Computed values

With r2SCAN, we obtain for trigonal PbCdZnSe3 (P3m1, no. 156) a formation energy of -0.63 eV/atom.
Calculations on SnPb4SeTe4 (I4/mmm) with PET-MAD-S 1.6 (machine-learned potential) yield a formation energy of -0.48 eV/atom.
With PBEsol, we obtain for orthorhombic ordered WSTe0.5Se0.5 (Imm2, no. 44) a formation energy of -0.50 eV/atom.
With r2SCAN, we obtain for MgAlInSnO6 (R3) a formation energy of -2.45 eV/atom.
With HSE06, we obtain for tetragonal ordered Mg0.2Cd0.4Hg0.4Se (I-4m2, no. 119) a formation energy of -0.71 eV/atom.
With PBEsol, we obtain for trigonal B5AlSb3As3 (P3m1, no. 156) a formation energy of 0.28 eV/atom.
With TM, we obtain for Na2FeRuO6 (R-3) (remark: doubtful: it includes the strain energy of another functional's geometry) a formation energy of -1.25 eV/atom.
With PBEsol, we obtain for rhombohedral Ag6SbPS6 (R3, no. 146) a formation energy of -0.11 eV/atom.
Calculations on rhombohedral ZnFe2CrO6 (R3, no. 146) with r2SCAN (remark: doubtful: it includes the strain energy of another functional's geometry) yield a formation energy of -1.67 eV/atom.
With GAM, we obtain for K2AgCl (Cmcm) a formation energy of -0.91 eV/atom.
With PET-OMAD-S (machine-learned potential), we obtain for orthorhombic SrPdSn4 (Cmcm, no. 63) a formation energy of -0.52 eV/atom.
With LDA, we obtain for orthorhombic YRu2BP (Cmcm, no. 63) a formation energy of -0.74 eV/atom.